Computed values

compound & symmetry & system & method & remark & result \\
\hline
alpha-Al2O3 & R-3c & interstitial O & DFT-r2SCAN & the host may rearrange around O_i(+2) & transition level above valence band (+2/+1) -0.36 eV \\
(103) TbZrSb surface & I4/mmm & terminated by half a plane of Zr, with Sb beneath & r2SCAN+rVV10 & - & outer atoms move out from slab middle (Zr) -0.24 Å \\
(103) stannite Ag$_{2}$CdSnS$_{4}$ surface & - & Ag-terminated, with S beneath, from the bulk band edges & r2SCAN+rVV10 & - & ionization energy 5.7 eV \\
zinc molybdate & P2/c & neutral zinc vacancy defect (Vac$_{Zn}$), Zn-rich & DFT-r2SCAN & - & change of net moment 0.0 μB \\
Mg4Se3S & Pmn21 & S vacancy & r2SCAN+rVV10 with HSE06 band edges & further charges may be stable & zero phonon line (electron capture at charge +1) 1.95 eV; relaxation energy (electron capture at charge +1) 1.17 eV; emission peak if radiative (electron capture at charge +1) 0.78 eV; emission width at 300 K (electron capture at charge +1) 0.59 eV \\
2H ε-gallium selenide & - & iodine substituting for selenium (I$_{Se}$), site 2g at 0 0 0.35 & DFT-HSE06 & - & transition level above valence band (+1/0) 1.39 eV; transition level below conduction band (+1/0) 0.45 eV; transition level above valence band (0/-1) 1.45 eV; transition level below conduction band (0/-1) 0.39 eV \\
Rb$_{2}$Os$_{3}$O$_{5}$Cl$_{7}$ & C2/c & - & DFT-r2SCAN & - & volume 21 Å³/atom \\
(31$\bar{3}$) Sr$_{3}$Au$_{4}$Sb$_{2}$ surface & C2/m & Sr$_{3}$Au$_{4}$Sb$_{2}$-terminated, with Sr$_{3}$Au$_{4}$Sb$_{2}$ beneath & r2SCAN+rVV10 & - & surface energy 0.9 J/m2 \\